PET-OMat-S (machine-learned potential) run on tetragonal ZrAgGa₅ in No. 123 finished: bulk modulus B = 76 GPa
PBEsol run on SrMgIn2 in Fm-3m finished: bulk modulus B = 37 GPa
PBEsol run on orthorhombic ZrAlSb₂ in No. 38 finished: bulk modulus B = 88 GPa
PET-OMat-S (machine-learned potential) run on trigonal Lu₃AsS₂ in No. 164 finished: bulk modulus B = 94 GPa
MACE-MPA-0 (machine-learned potential) run on tetragonal ordered Mg₀.₅Hg₀.₅SnP₂ in No. 82 finished: bulk modulus B = 66 GPa
HSE06 run on tetragonal LaHf₂Ga₂ in No. 139 finished: bulk modulus B = 84 GPa
MACE-MPA-0 (machine-learned potential) run on BeMg3Te4 in I-42m finished: bulk modulus B = 46 GPa
PBEsol run on tetragonal rubidium tellurate in No. 139 finished: bulk modulus B = 59 GPa
HSE06 run on orthorhombic Fe₄Co₂Al₃Si₃ in No. 44 finished: bulk modulus B = 249 GPa
r2SCAN run on NaCa3Zn2 in P4mm finished: bulk modulus B = 20 GPa
PET-OMat-S (machine-learned potential) run on HgZnCdSe3 in Cc finished: bulk modulus B = 46 GPa
PBEsol run on orthorhombic TiV₂TaSi₄ in No. 25 finished: bulk modulus B = 176 GPa